First-principles data

| crystal | space group | system | theory | remark | result |
|---|---|---|---|---|---|
| delta′-SrSiO3 | P2_1/c, no. 14 | 600 K | r2SCAN | - | phonon thermal conductivity 1.4 W/(m·K); k_L (no isotope scattering) 1.4 W/(m·K); lattice thermal conductivity of a polycrystal with 100 nm grains 1.3 W/(m·K); thermal diffusivity due to phonons 0.52 mm²/s; C_V 2.69 MJ/(m³ K); anharmonic phonon line width in % of frequency (heat-capacity-weighted average) 5.0 |
| eta-Mo4Ni2C | - | - | r2SCAN | - | temperature coefficient of resistivity at 300 K 0.38 % per K; specific electrical resistance at 77 K 7.4 uOhm cm; lowest 8 nm nanowire resistivity among the three axes at 300 K 65 uOhm cm; 300 K current-weighted mean free path of conduction electrons 2.4 nm; Drude relaxation time at 300 K 6.8 fs; κ_el at 300 K from the Wiedemann–Franz relation 14 W/(m·K) |
| Fe2 N1 Zr4 | Fd-3m, no. 227 | - | r2SCAN | - | frequency of the highest phonon mode 507 cm-1; phonon band center 211 cm-1; Debye temperature from the mean lattice vibrational frequency 405 K; widest phononic band gap 162 cm-1; E_ZPE 39.2 meV per atom; specific heat at constant volume at 298 K 0.321 kJ/(kg K) |
| CaIn2P2 | R-3m | - | r2SCAN+rVV10 | without LO-TO splitting | highest optical phonon frequency at Γ 289 cm-1 |
| cubic antiperovskite Ca3BiN | - | electron transport | r2SCAN + SOC | The undoped crystal's own electrons and holes change the coefficient by 10 μV/K or more up to 10¹⁸ per cm³ at 600 K and up to 10¹⁹ at 900 K, and the second set's often at heavier doping and lower temperature too. Those values, of which some even have their sign reversed, hang on the gap, and on giving electrons and holes the same relaxation time. r2SCAN usually makes a gap too narrow. HSE06 gives these bands a gap of 0.63 eV | Seebeck coefficient (1e+18 cm⁻³ doping, 600 K) -311 μV K⁻¹; Seebeck coefficient (1e+19 cm⁻³ doping, 600 K) -304 μV K⁻¹; Seebeck coefficient (1e+20 cm⁻³ doping, 600 K) -138 μV K⁻¹; Seebeck coefficient (1e+21 cm⁻³ doping, 600 K) -46 μV K⁻¹ |
| Mg2 Mn1 O8 Ta2 | C2/c, no. 15 | - | r2SCAN+U | - | formation energy per atom -3.03 eV atom⁻¹ |
| hexagonal HgO | - | - | r2SCAN+rVV10 | - | frequency of the highest phonon mode 641 cm-1; highest zone-centre LO frequency 641 cm-1; phonon band center 235 cm-1; Debye temperature from the mean lattice vibrational frequency 452 K; widest phononic band gap 164 cm-1; E_ZPE 43.8 meV per atom |
| Zn2AlO2N | Cmc21 | - | r2SCAN | - | high-frequency dielectric constant 4.13; ionic part of the relative permittivity 4.76; RI 2.03; double refraction 0.019; reflectance R (hν < E_g) 0.116; optical polarizability 8.24 Å³ per formula unit |
| Al1 As1 S3 | C2/m, no. 12 | - | r2SCAN+rVV10 | has imaginary modes; without LO-TO splitting | highest optical phonon frequency at Γ 457 cm-1 |
| trigonal Ge2Sb2Te5 | - | valence-band holes | r2SCAN + SOC | The undoped crystal's own electrons and holes change the coefficient by 10 μV/K or more up to 10¹⁹ per cm³ at 300 K, up to 10²⁰ at 600 K and up to 10²⁰ at 900 K, and the second set's often at heavier doping and lower temperature too. Those values, of which some even have their sign reversed, hang on the gap, and on giving electrons and holes the same relaxation time. r2SCAN usually makes a gap too narrow. HSE06 gives these bands a gap of 0.09 eV | Seebeck coefficient (1e+18 cm⁻³ doping, 300 K) 74 μV K⁻¹; Seebeck coefficient (1e+19 cm⁻³ doping, 300 K) 137 μV K⁻¹; Seebeck coefficient (1e+20 cm⁻³ doping, 300 K) 83 μV K⁻¹; Seebeck coefficient (1e+21 cm⁻³ doping, 300 K) 10 μV K⁻¹ |
| orthorhombic Ga2Se3 | - | - | r2SCAN+rVV10 | - | frequency of the highest phonon mode 306 cm-1; highest zone-centre LO frequency 306 cm-1; phonon band center 161 cm-1; Debye temperature from the mean lattice vibrational frequency 309 K; widest phononic band gap 16 cm-1; E_ZPE 30.0 meV per atom |
| Fe1 Mn2 O6 W1 | P1, no. 1 | - | r2SCAN+U and HSE06 | signs depend on the cell's orientation | piezoelectric strain coefficient d11 -3.7 pC/N; piezoelectric strain coefficient d12 5.3 pC/N; piezoelectric strain coefficient d13 0.5 pC/N; piezoelectric strain coefficient d14 15.1 pC/N; piezoelectric strain coefficient d15 -8.5 pC/N; piezoelectric strain coefficient d16 8.8 pC/N |